First-principles data

According to r²SCAN, GaInMn2La6S14 (P3) (treated as non-magnetic) has a mean atomic volume of 23 Å³/atom.
At the r²SCAN level, AlAgGeO4 (C2) shows an electron effective mass of 0.41 m_0.
At the PBEsol level, RhRbCsCl4Br2 (I-4m2) shows a DOS within ~0.2 eV of EF of 0.877 states/eV per atom, a spin polarization P close to the Fermi level of -63.78 %, a polycrystalline shear modulus in the Voigt-Reuss-Hill approximation of 6.03 GPa, a polycrystalline Young's modulus (Hill) of 15.69 GPa, an elastic stiffness constant C11 of 23.20 GPa and an elastic stiffness constant C12 of 7.40 GPa.
At the PBEsol level, AgCo5Al6 intermetallic (Cmmm) shows a mean atomic volume of 12 Å³/atom.
According to HISS, Mg8Ag6AlSn (I4/mmm) has a calculated energy gap of 0.0 eV.
At the PBEsol level, MnZrSrBaO6 (F-43m) (120° magnetic spiral) shows a mean nearest-neighbour distance of 2.100 angstrom.
At the rVV10 level, C4H12Br4FeAs (F-43m) ([001], [110] shear strain component = +3%) (remark: doubtful) shows an electron effective mass of 8.30 m_0.
According to rev-vdW-DF2, VSn2SSe5 (P3m1) has a ΔHf of -0.4 eV per atom.
According to r2SCANh, CdGeI4 (C2/m) (external pressure of 4 GPa) has a calculated minimum direct band gap of 2.665 eV.
At the HSE06 level, CsAgAu2Se2 (P-1) shows a ΔE relative to the C2/m ordered structure (67% unlike pairs) of -0.495 meV/atom.
According to mBEEF, C24H12Cl4N4O2S8 (P-1) (external pressure of 2 GPa) has a DOS within ~0.4 eV of EF of 0.073 states/eV per atom.
At the MS1 level, cadmium titanium nitride (CdTiN2) (I-42d) shows a mean atomic volume of 14 Å³/atom.
According to SevenNet-l3i5 (machine-learned potential), MoNi5 (P-62m) has a mean atomic volume of 12 Å³/atom.
According to SCAN+rVV10, Bi2S2Te (I4/mmm) has a ΔHf of -0.1 eV per atom.
According to HSE12, tin selenide (SnSe) (Pm-3m) has a DOS within ~0.2 eV of EF of 0.337 states/eV per atom.
At the r2SCAN-L level, Zr3HfSe6Te2 (P3m1) shows a DOS within ~0.4 eV of EF of 0.199 states/eV per atom.